Simulation summary

crystal; case; method; remark; result
reaction Rh(CH2CHCHCH2)(Cp)* → Rh(cyclo[CCHCHCHCH])(CH2CHCHCH2)* + H* on Rh(211); -; rev-vdW-DF2; this method missed its lab check; "transition-state energy relative to the adsorbed reactant 0.51 eV; ETS relative to the gas-phase reactant -3.33 eV"
gold ad-atom on a single freestanding sheet of 2H-phase MoTe2; -; HSE06; such sites, shapes and spins missed their lab check; "total spin magnetisation (q = +1) 0.0 μ_B; shortest Au–Te interatomic distance at charge +1 2.82 Å; z(Au) − z(outer atomic plane), charge state q = +1 1.93 Å; net atomic charge of Au from Bader analysis, charge state +1 0.02 e; total spin magnetisation (q = 0) 1 μ_B; shortest Au–Te interatomic distance at charge 0 2.93 Å"
HF* → F* + H* on Mo(110); -; optB88-vdW//rev-vdW-DF2; the same calculation in rev-vdW-DF2 missed its lab check; "transition-state energy relative to the adsorbed reactant 0.11 eV; ETS relative to the gas-phase reactant -0.21 eV"
polar orthorhombic (Pca21) ZrO2 with Ca on 3.12% of the cation sites and compensating vacancies on 1.56% of the O sites; (111) thin film, -1% epitaxial strain, one Zr31CaO63 SQS supercell, lowest unconstrained path found for ferroelectric switching of 32 f.u.; HSE06 on r2SCAN+rVV10 geometries; not checked against measurements; polarization reversal barrier 26.3 meV per formula unit
the gas-phase dissociative electron attachment e⁻ + EtCOMe → CH3CHC(O)CH3⁻ + H; parent molecule: 2-butanone; B2GP-PLYP-D3(BJ)//ωB97X-D3(BJ); not checked against measurements; thermochemical reaction threshold ΔE(0 K) 2.29 eV
additional aluminum atom in the amorphous ZrSiO4 matrix; εF = Eg/2, referenced to the VBM; r2SCAN+rVV10 on r2SCAN geometries; "not checked against measurements; a learned potential made the glass"; energetically favoured charge state 3 e
TiN(111) with a full monolayer of O at the next-layer N lattice sites and 1/3 ML H bonded to O; reaction O-H* + MoOF4 → O-MoOF3* + HF, surface cell area 0.93 nm²; r2SCAN+rVV10; not checked against measurements; "reaction energy from the separated reactants to the adsorbed products -1.40 eV; reaction energy from the separated reactants to the separated products -0.84 eV; ΔE_des (gaseous product) 0.56 eV"
Cl substituting for Si at the coincidence interface of Si-terminated CoSi2(111) with Ti(0001); substituting for Si 0.3 Å from the interface plane, towards the Ti, one solute atom per 0.86 nm², matched at 7:12 surface cells, rotated by 10.9°, Ti strained by -2.2% and -2.2%; r²SCAN; "not checked against measurements; an idealized interface, with no sites tried inside the Ti; the partner has distorted; the host has moments that may be an artifact; the interface was relaxed in a higher electronic state; the solute relaxes over 1 Å off that site"; energy of the segregated solute minus that of the solute on a substitutional site in bulk CoSi2 -2.30 eV